Calculated properties

## GeC7 (space group No. 215)
SevenNet-0 (machine-learned potential) results
volume: 6.8 Å³/atom